Computed values

Formula & Space group & System & Theory & Remark & Density of states within about 0.4 eV of the Fermi energy [states/eV per atom] \\
\hline
PdAuAg6 & P4/mmm & neutral Au-on-Pd antisite, 32-atom cell & WC & - & 0.249 \\
ordered TaAs$_{0.5}$P$_{0.5}$ & Imm2, #44 & Se-for-P substitution, 11.1% Se & GGA-PBE & doubtful: the average over energy may be far from the value at the Fermi level itself, and can even change the other way & 0.216 \\
α-Zr(11-20) slab & P6$_3$/mmc, #194 & 9.6 Å film & LDA & - & 1.468 \\
WTaO$_4$ & P-42$_1$m, #113 & Cl-for-O substitution (next to 2 Ta and 1 W), 1 in 16 & GGA-PBE & - & 0.342 \\